Simulation summary

Cs2NaTiCl6 [Fm-3m]
functional: vdW-DF2
net magnetic moment μ: 0.10 μB/atom

CaMnF6 [Fm-3m, no. 225], (001) surface plane, 8.1 Å slab
functional: r2SCAN
net magnetic moment μ: 0.38 μB/atom

MnFeGe [Pmmn, no. 59], (010) surface plane, 3.8 Å slab
functional: LDA
net magnetic moment μ: 1.86 μB/atom

ferrous pyrophosphate (Fe2P2O7) [C2/m, no. 12], (010) surface plane, 8.0 Å slab
functional: optPBE-vdW
net magnetic moment μ: 0.73 μB/atom